First-principles data

Within DFT (r2SCAN), the (110) face of CuSnSb (F$\bar{4}$3m, no. 216) (6.9 Å thick layer) is found to have a work function φ of 4.36 eV. Mg$_4$TeS$_3$ (Amm2, no. 38) was studied in DFT-PBEsol, where its hole effective mass (harmonic mean over directions) equals 0.545 m_e and its ω$_{max}$(Γ) of the simulation cell equals 357.9 cm^-1. Cs2NaFeCl6 (I4/mmm) was studied in DFT (r2SCAN), where its a equals 7.328 Å and its unit-cell edge length c equals 10.36 Å. Within DFT-PBEsol, $\mathrm{Rb_{Cs}}$ in Cs$_2$NaFeBr$_6$ (I4/mmm, no. 139) (1 of 6 replaced) (remark: not the ground state) is found to have a substitutional energy of 0.26 eV.